DFT-r2SCAN predicts that GeS (space group P63/mmc) (remark: doubtful: it includes the strain energy of another functional's geometry) has a formation energy of -0.04 eV/atom. When GeS (Pnma) is measured, the formation enthalpy is -69 kJ/mol (298 K).

SevenNet-0 (machine-learned potential) gives LaPb2NbO6 (lanthanum lead niobium oxide) (space group P4/mmm) a formation energy of -1.94 eV/atom.